We ran ωB97M-V without VV10//ωB97X-D3(BJ) on gaseous BH (name: boron monohydride) and found that its net dipole moment is 1.50 D.
We ran r2SCAN meta-GGA on a phosphorus substitutional on nitrogen (PN) in beta-trisilicon tetranitride (space group P6₃/m) (3-fold Si-coordinated N site, mean distance 1.74 Å, total magnetic moment 1 μB for q = -1 and 0 μB for q = -2, metastable configuration for q = -1) (remark: one charge is never the lowest (negative U); such values missed their lab check) and found that its Franck–Condon energy EFC in final charge state -1, from the ground-state geometry of initial charge state -2 is 0.89 eV, its Huang–Rhys factor S for relaxation in charge state -1 from the geometry of charge state -2 is 20, its effective vibrational energy ħΩ of the charge -1 state along the -1/-2 configuration coordinate is 37 meV, its Franck–Condon energy EFC in final charge state -2, from the ground-state geometry of initial charge state -1 is 1.02 eV, its Huang–Rhys factor S for relaxation in charge state -2 from the geometry of charge state -1 is 21 and its effective vibrational energy ħΩ of the charge -2 state along the -1/-2 configuration coordinate is 41 meV.
We ran r2SCAN ΔSCF on r2SCAN+rVV10 geometries on a surface O atom (bonded to H and Zn, and to Ga of the adsorbate; donating an H bond to O; 0.5 Å above the adsorbate-free surface's top heavy atom) beside the adsorbed product of the step O-H* + GaEt3 → O-GaEt2* + C2H6 on hydroxylated wurtzite ZnO(0001), with 5.6 bridging OH per nm² (coverage 0.92 per nm²) (remark: its lab check passed, but had no case like this; the slab has an unscreened polarization field; the slab's own field lowers the top's lines by roughly 0.2 eV against the substrate's; the product may have lower forms) and found that its EB(O 1s) (adsorbate-free surface E_vac = 0, calibrated to one experimental line) is 534.41 eV, its O 1s core-level shift with respect to the substrate line is 1.13 eV and its initial-state O 1s chemical shift referenced to the substrate signal is 0.07 eV.
We ran GGA-PBEsol on Ti(0001) under 1.5% of biaxial compression (remark: the program warned about an electronic state) and found that its work function Φ is 4.54 eV.